First-principles data

Crystal & System & Theory & Remark & log10 of net reaction events per site per second at 150 °C, disregarding competing reactions & log10 of net reaction events per site per second at 250 °C, disregarding competing reactions & log10 of net reaction events per site per second at 350 °C, disregarding competing reactions \\
\hline
amorphous SiO₂ with 4.1 OH/nm² & reaction [C2H3O2]* + Ti(NMe2)4 → NMe2* + [C2H3O2]Ti(NMe2)3 (Ti(NMe2)4 = tetrakis(dimethylamido)titanium) at a full inhibitor layer of acetic acid (bound by AcOH + OH* → C2H3O2* + H2O; 3.4 per nm²), 1.45 nm² cell, gas at 10 Pa & transition-state theory on optB88-vdW//r²SCAN+rVV10 & not checked against measurements; from a constrained structure, not a true saddle; one patch of a glass that a learned potential made; the separated products may be too high; the slab has a lower form; with estimated vibrations & -4.9 & -5.2 & -5.4 \\